First-principles data

[PBEsol on HSE06 geometries] cubic indium(III) oxide, H_i-O_i pair, charge 0, spin 1/2, about C1 symmetry, nucleus: In with 6 O at 2.17 to 2.24 Å, 2.64 Å from the atom with the most spin (remark: this charge is never the stable one; the isotropic part lacks core polarization): Fermi contact hyperfine parameter a of ¹¹⁵In = -34.9 MHz, ¹¹⁵In dipolar hyperfine coupling T (A∥ = A_iso + 2T) = -1.34 MHz